Computed values

Within r2SCAN+rVV10, (NH$_4$)$_2$C$_8$O$_4$F$_4$ (#12) is found to have a calculated least direct gap of 3.55 eV.

NiCr3O6 (R3) was studied in hybrid DFT (HSE06), where its calculated least direct gap equals 1.62 eV.

CrBi$_2$Se$_4$Cl (#12) was studied in hybrid DFT (HSE06), where its calculated least direct gap equals 1.50 eV and its calculated band gap with spin-orbit coupling equals 1.26 eV.

Within r2SCAN+U, Li$_3$MnHP$_2$O$_8$ (#4) is found to have a calculated least direct gap of 5.05 eV.

CdSiN$_2$ (#122) was studied in GW (G0W0@r2SCAN), where its calculated least direct gap equals 3.84 eV, its quasiparticle weight at valence top equals 0.78, its quasiparticle weight at conduction bottom equals 0.82, its calculated band gap with spin-orbit coupling equals 3.27 eV and its calculated least direct gap with spin-orbit coupling equals 3.84 eV.

Within DFT (r2SCAN), Cs$_2$HgN$_2$O$_6$ (#12) is found to have a calculated least direct gap of 3.68 eV and a calculated band gap with spin-orbit coupling of 3.42 eV.

Within hybrid DFT (HSE06), BiK$_5$O$_5$ (#5) is found to have a calculated least direct gap of 2.73 eV, a calculated band gap with spin-orbit coupling of 2.51 eV and a calculated least direct gap with spin-orbit coupling of 2.74 eV.

K$_6$TeO$_6$ (#148) was studied in DFT (r2SCAN), where its calculated least direct gap equals 2.38 eV and its calculated band gap with spin-orbit coupling equals 2.35 eV.

Within hybrid DFT (HSE06), CdAg$_2$GeTe$_4$ (#82) is found to have a calculated least direct gap of 0.82 eV, a calculated band gap with spin-orbit coupling of 0.57 eV and a calculated least direct gap with spin-orbit coupling of 0.57 eV.

AlTmCO (#186) was studied in hybrid DFT (HSE06) (remark: 4f levels left out), where its calculated least direct gap equals 3.31 eV.

PmNaS$_2$ (#166) was studied in hybrid DFT (HSE06) (remark: 4f levels left out), where its calculated least direct gap equals 3.79 eV.

Within hybrid DFT (HSE06), RhZnF$_7$ (#74) is found to have a calculated least direct gap of 2.13 eV.

Within hybrid DFT (HSE06), delafossite copper(I) aluminate (#166) is found to have a calculated least direct gap of 3.98 eV and a calculated band gap with spin-orbit coupling of 3.49 eV.

TlGe3TaO9 (P-6c2) was studied in hybrid DFT (HSE06), where its calculated least direct gap equals 5.36 eV, its calculated band gap with spin-orbit coupling equals 5.25 eV and its calculated least direct gap with spin-orbit coupling equals 5.28 eV.

Pb$_2$HIO$_6$ (#1) was studied in hybrid DFT (HSE06), where its calculated least direct gap equals 4.32 eV, its calculated band gap with spin-orbit coupling equals 3.90 eV and its calculated least direct gap with spin-orbit coupling equals 4.05 eV.

Within hybrid DFT (HSE06), Al$_2$CuLi$_3$O$_6$ (#12) is found to have a calculated least direct gap of 3.06 eV.